According to r²SCAN, Ba₄Y₄SbAs₃ [Amm2, orthorhombic] has a formation energy of -1.05 eV per atom.

According to r2SCAN+D3(BJ), Ru₂Si [Pnma, orthorhombic] has a formation energy of -0.44 eV per atom.

According to PET-OMAD-S (machine-learned potential), Mg2Al3InTe8 [Pm] has a formation energy of -0.47 eV per atom.

According to HSE06, LaFeSi₂ [Cmcm, orthorhombic] (remark: doubtful: it includes the strain energy of another functional's geometry) has a formation energy of -0.37 eV per atom.

At the PBEsol level, Ag₈Cu [P-31m, trigonal] shows a formation energy of 0.04 eV per atom.

According to r²SCAN, Y5PdAl4 [P4/mmm] has a formation energy of -0.55 eV per atom.

According to r2SCAN+rVV10, YNbSn [P4/nmm, tetragonal] has a formation energy of -0.56 eV per atom.

According to PET-OMat-S (machine-learned potential), MgAg₂TeSe₄ [Imma, orthorhombic] has a formation energy of -0.31 eV per atom.